## layer of (001)-oriented m-HfO2 with an amorphous SiO2 underlayer, Si atom (bonded to 4 O at 1.58 to 1.79 Å; 2.3 Å from the defect's centre; 6.2 Å into the amorphous SiO2 from the other interface) at an O vacancy (charge +2; 6.2 Å into the amorphous SiO2 from the interface) in a stack
PBEsol ΔSCF on HSE06 geometries results
remark: atoms' shifts narrowly missed their lab check; one small model of the interface; includes a wider rearrangement of the stack; not converged with the cell's size; the frozen core made Si's shifts 12% too large in test molecules
ΔEB(Si 2p) referenced to the average line position inside the a-SiO2 layer without the defect: 1.37 eV
Si 2p ΔBE (initial-state part, ref. mean BE inside a-SiO2 without the defect): 1.52 eV
screening contribution to the Si 2p binding-energy shift with respect to the average inside the a-SiO2 without the defect: -0.15 eV